Calculated properties

With PET-OMat-S+D3(BJ) (machine-learned potential), we obtain for rhombohedral ordered Ga0.8Al0.2Sb in R3m a lowest optical phonon at the zone centre (negative if imaginary) of 32.00 cm⁻¹.
Calculations on monoclinic ordered GeS0.2Te0.8 in Cm with PBEsol yield a lowest optical phonon at the zone centre (negative if imaginary) of 41.33 cm⁻¹.
With SevenNet-0 (machine-learned potential), we obtain for Ge2SbAuTe5 in P3m1 a lowest optical phonon at the zone centre (negative if imaginary) of -38.83 cm⁻¹.
With PBEsol, we obtain for tetragonal ordered Ga0.8Al0.2As in I-4 a lowest optical phonon at the zone centre (negative if imaginary) of 85.56 cm⁻¹.
Calculations on monoclinic Ga2Al2P3Cl3 in C2 with PET-OMat-S (machine-learned potential) yield a lowest optical phonon at the zone centre (negative if imaginary) of 84.28 cm⁻¹.
Calculations on rhombohedral Al2CTe in R3m with SevenNet-0 (machine-learned potential) yield a lowest optical phonon at the zone centre (negative if imaginary) of 84.54 cm⁻¹.
Calculations on monoclinic SnGe2N4 in P21/m with PBE yield a lowest optical phonon at the zone centre (negative if imaginary) of 75.99 cm⁻¹.
Calculations on Cd2Zn3Se4Te in Imm2 with PBE yield a lowest optical phonon at the zone centre (negative if imaginary) of 31.75 cm⁻¹.
With MACE-MPA-0 (machine-learned potential), we obtain for CoPtGeSi in Pmc21 a lowest optical phonon at the zone centre (negative if imaginary) of 82.60 cm⁻¹.
Calculations on NbMoSe4 in Pmmn with PBE+D3(BJ) yield a lowest optical phonon at the zone centre (negative if imaginary) of 25.02 cm⁻¹.
With MACE-MPA-0 (machine-learned potential), we obtain for trigonal Sn3STe2 in P-3m1 a lowest optical phonon at the zone centre (negative if imaginary) of -33.36 cm⁻¹.
With PET-MAD-S 1.6 (machine-learned potential), we obtain for monoclinic ordered PdGe0.5Si0.5 in P21 a lowest optical phonon at the zone centre (negative if imaginary) of 63.12 cm⁻¹.